Simulation summary

* hexagonal boron nitride, B vacancy neighboring Si on the B site (V_B–Si_B), at the measured lattice, charge -1, spin 1/2, about C1 symmetry, nucleus: N with 3 B at 1.44 to 1.47 Å, 2.44 Å from the atom with the most spin: PBEsol on HSE06 geometries isotropic hyperfine parameter A_iso of ¹⁴N 9.90 MHz, ¹⁴N anisotropic hyperfine constant b (A∥ = a + 2b) 1.79 MHz, ¹⁴N NQCC 0.10 MHz, spin density integrated over the atom's Voronoi cell 0.029 electrons
* Sb substituting for one Ti atom at a depth of 5.1 Å in Si/Ti-terminated TiSi(210), unit-cell axes b < c < a: BEEF-vdW on rescaled rev-vdW-DF2 geometries (remark: the same calculation in rev-vdW-DF2 missed its lab check on pure metals) substitution energy of Sb for Ti (Sb referenced to gas-phase SbH3 minus 3/2 H2, Ti to solid Ti) 3.67 eV
* wurtzite gallium mononitride, Mn on the Ga site neighboring Al on the Ga site (Mn_Ga–Al_Ga), charge -1, spin 5/2, about C1 symmetry, nucleus: Ga with 4 N at 1.90 to 1.96 Å, 3.2 Å from the atom with the most spin: PBEsol on HSE06 geometries (remark: the isotropic part lacks core polarization) ⁶⁹Ga isotropic hyperfine coupling 11.6 MHz, ⁶⁹Ga anisotropic hyperfine parameter b (A∥ = a + 2b) 0.57 MHz
* the reaction Ru(C6H6)(chd)* → Ru(cyclo[CCHCHCHCHCH])(chd)* + H* on Al-terminated RuAl(100) precovered with 1.2 chd per nm², 1.61 nm² cell, chd: 1,3-cyclohexadiene: RPBE//rev-vdW-DF2 (remark: the barrier may be too low, as DFT didn't follow the whole path; any barrier to entering the layer is left out) TS energy vs. gas-phase reactant 1.66 eV
* tetragonal strontium titanium trioxide in #140, Mn on the Ti site (Mn_Ti), charge -2, spin 5/2, about Ci symmetry, nucleus: Mn with 6 O at 2.08 to 2.09 Å, part of the defect and with the most spin: PBEsol on HSE06 geometries (remark: not checked against measurements; some of the distortion may be the host's own) ⁵⁵Mn quadrupole coupling constant C_Q -7.04 MHz
* W diffusion along the coincidence interface of Ru(0001) with N-terminated wurtzite AlN(000-1), surface cell ratio 4:3, misorientation 30°, ε1 = 0.5% and ε2 = 0.5% in AlN: PBEsol (remark: the same calculation in r2SCAN missed its lab check; an idealized interface) activation energy for diffusion along [2-1-10] (including any defect formation energy) 3.59 eV, activation energy for diffusion along [01-10] (including any defect formation energy) 3.59 eV, activation energy in the easiest direction minus the bulk value -1.97 eV, minimum Q_gb plus segregation energy, relative to lattice diffusion -2.55 eV
* m-hafnium(IV) oxide, O vacancy neighboring Ba on the Hf site (V_O–Ba_Hf), 3-coordinate O site, mean O–Hf bond length 2.08 Å, spin-only moments 0 μB (charge -2) and 1 μB (charge -3): HSE06 total mass-weighted distortion ΔQ (-2/-3) 2.14 amu^½ Å, largest atomic displacement between the -2 and -3 charge states 0.11 angstrom
* gaseous InCl2(OtBu), name: (tert-butoxo)dichloroindium: binary-encounter-Bethe (BEB) theory on G0W0 levels//ωB97X-D3(BJ) (remark: not checked against measurements) electron energy E_max at peak ionization cross section 76 eV